{"formula": "rhombohedral CrSiTe3", "sg": "R-3", "case": "2D sheet, number of layers: 1", "xc": "PBE+D3(BJ)", "directional harmonic mean hole mass ⟨1/m_h*⟩⁻¹ [mₑ]": 0.255, "largest local magnetic moment (spin contribution) [μB]": 2.829}
{"formula": "monoclinic Cd4HgMgS2Se4", "sg": "Cm", "xc": "AM05", "directional harmonic mean hole mass ⟨1/m_h*⟩⁻¹ [mₑ]": 0.255, "energy of mixing ΔE_mix (reference states: MgCd4HgSe6 and MgCd4HgS6, both in space group Cm) [meV/atom]": 8.911}